Calculations on CsNaSn2Sb2 (P-3m1) with SevenNet-l3i5 (machine-learned potential) yield a minimum optical phonon frequency ω_min at the Γ point (imaginary modes negative) of 33.88 1/cm.
With PET-OMat-S (machine-learned potential), we obtain for Ti6PtAs2 (P-62m) a minimum optical phonon frequency ω_min at the Γ point (imaginary modes negative) of 88.73 1/cm.
Calculations on In2O3 (C2/m) with DFT-r2SCAN yield a minimum optical phonon frequency ω_min at the Γ point (imaginary modes negative) of 67.14 1/cm.
With DFT-PBEsol, we obtain for Y2ScGaN4 (R3m) a minimum optical phonon frequency ω_min at the Γ point (imaginary modes negative) of 77.87 1/cm, an average electronic part of the relative permittivity of 10.67, an average lattice thermal conductivity at room temperature of 3.567 W/(m·K), a κ_lat ⊥ c at room temperature of 4.279 W/(m·K), an orientation-averaged phonon thermal conductivity at room temperature for isotopically pure material of 3.570 W/(m·K) and a zero-frequency electronic refractive index (directional average) of 3.266.
Calculations on Mg4STe3 (Cm) (-1% biaxial strain in the (001) plane) with DFT-r2SCAN yield a minimum optical phonon frequency ω_min at the Γ point (imaginary modes negative) of 43.41 1/cm, an average electronic part of the relative permittivity of 4.778 and a zero-frequency electronic refractive index (directional average) of 2.186.
Calculations on SnTe (R-3m) (+0.75% biaxial strain in the (0001) plane) with optPBE-vdW yield a minimum optical phonon frequency ω_min at the Γ point (imaginary modes negative) of 40.01 1/cm.
Calculations on Bi2LuO4F (C2/m) with SevenNet-l3i5 (machine-learned potential) yield a minimum optical phonon frequency ω_min at the Γ point (imaginary modes negative) of 53.63 1/cm.
With DFT-PBEsol, we obtain for Ag2SiS3 (Cmc21) a minimum optical phonon frequency ω_min at the Γ point (imaginary modes negative) of 30.59 1/cm, an average electronic part of the relative permittivity of 7.496 and a zero-frequency electronic refractive index (directional average) of 2.738.
With DFT-PBEsol, we obtain for Pb3Ge5 (Amm2) (+1.5% biaxial strain in the (010) plane) a minimum optical phonon frequency ω_min at the Γ point (imaginary modes negative) of 19.60 1/cm.
Calculations on Y2CoPtB (P4/mmm) (+1.5% biaxial strain in the (110) plane) with MACE-MPA-0 (machine-learned potential) yield a minimum optical phonon frequency ω_min at the Γ point (imaginary modes negative) of -42.30 1/cm.
Calculations on cubic BAs (-0.8% [110] uniaxial strain) with DFT-r2SCAN yield a minimum optical phonon frequency ω_min at the Γ point (imaginary modes negative) of 699.5 1/cm.
With optB88-vdW, we obtain for Ag2Te2Se (C2/m) (under +3.6% shear between [100] and [010]) a minimum optical phonon frequency ω_min at the Γ point (imaginary modes negative) of 44.47 1/cm.